We ran HISS on the (010) facet of Cd$_2$Hg$_2$STe$_3$ (space group Cm, monoclinic) (4.5 Å thick) and found that its ionisation energy is 6.05 eV.
We ran HSE06 on the (11-20) facet of magnesium cyanamide (space group P6$_3$/mmc, hexagonal) (4.9 Å thick) and found that its ionisation energy is 5.71 eV.
We ran PBEsol on a two-dimensional (2D) nanosheet of U$_4$O$_8$BrCl$_3$ (remark: doubtful) and found that its ionisation energy is 5.69 eV.
We ran HSE06+D3 on a sheet of SbS2 (space group C2/m) (2 layers) (remark: doubtful) and found that its ionisation energy is 5.60 eV.
We ran PBEsol on the (010) surface of SnGeTe2 (space group Cm) (6.4 Å film) and found that its ionisation energy is 4.60 eV.
When the (010) facet of RbH$_2$OF (space group Pnma, orthorhombic) (6.2 Å thick) is calculated with HSE06, the ionisation energy is 7.73 eV.
When a two-dimensional (2D) nanosheet of zinc bismuth fluoride ZnBi$_2$F$_{12}$ is calculated with HISS, the ionisation energy is 13.03 eV.
When the (100) facet of sodium lithium telluride NaLiTe (space group Pnma, orthorhombic) (11.4 Å thick) is calculated with vdW-DF2, the ionisation energy is 5.36 eV.
We ran HSE12s on the (11-20) facet of indium sulphide (space group R-3c, rhombohedral) (9.9 Å thick) and found that its ionisation energy is 6.90 eV.
We ran PBEsol on the (001) surface of LaSbO4 (space group I41/a) (5.8 Å film) and found that its ionisation energy is 6.97 eV.
We ran HSE06 on the (110) facet of Pb$_5$SSe$_4$ (space group I4/m, tetragonal) (13.6 Å thick) and found that its ionisation energy is 5.01 eV.
We ran PBEsol on the (11-20) facet of Al$_5$P$_3$AsSb (space group R3m, rhombohedral) (8.0 Å thick) and found that its ionisation energy is 5.23 eV.
When the (100) facet of paratellurite (tellurium dioxide) (7.3 Å thick) is calculated with HSE03, the ionisation energy is 6.41 eV.
When the (110) facet of Sr$_5$N$_2$Se$_2$ (space group C2/m, monoclinic) (9.2 Å thick) is calculated with PBEsol, the ionisation energy is 3.57 eV.
We ran r2SCAN on the (010) surface of Ga2Al3As4Sb (space group Imm2) (6.1 Å film) and found that its ionisation energy is 5.05 eV.
We ran PBEsol on the (11-20) facet of magnesium beryllium zinc telluride MgBeZn$_2$Te$_4$ (space group P3m1, trigonal) (10.6 Å thick) and found that its ionisation energy is 5.32 eV.